compound & symmetry & method & density [g/cm³] & energy above competing phases [meV/atom] & cohesive energy [eV/atom] & states at Fermi level [per eV per atom] \\
\hline
HfMn6Ga2Sn4 & P6/mmm & DFT-r2SCAN & 8.05 & 20 & 3.57 & 0.49 \\